HSE predicts that the (101) surface plane of TiV5Mn4 [P4/mmm] (slab thickness = 11.2 Å) has a near-Fermi-level density of states (DOS, window half-width ≈ 0.2 eV) of 0.475 states/eV per atom.